Simulation summary

Compound & Space group & Theory & Shear modulus [GPa] & E-modulus [GPa] & Poisson's coefficient ν & ρ [g/cm3] & Bulk modulus [GPa] & Universal anisotropy index A^U \\
\hline
ZnInAlSe$_4$ & I$\bar{4}$, No. 82 & r²SCAN+rVV10 & 23.5 & 59.7 & 0.27 & 4.93 & 43.4 & 1.0 \\
Gd$_2$Pd$_2$Pb & P4/mbm, No. 127 & r2SCAN & 32.4 & 86.6 & 0.34 & 10.7 & 87.6 & 0.08 \\
Ba$_2$O(SO$_4$) & C2/m, No. 12 & r2SCAN & 14.0 & 37.2 & 0.33 & 4.54 & 34.8 & 4.6 \\
Ag$_5$Cl$_5$F$_2$ & C2/m, No. 12 & r2SCAN & 8.7 & 23.9 & 0.37 & 5.05 & 24.5 & 2.8 \\